- (100) Sr2YRh4Sn3 surface (P-4m2), outermost layer SrYRh2Sn, subsurface SrRh2Sn2 and, on the other side, outermost layer SrRh2Sn2, subsurface SrYRh2Sn: DFT-r2SCAN γ_avg 1.08 J m-2, mean direction-averaged surface stress (tensile positive) 1.2 N/m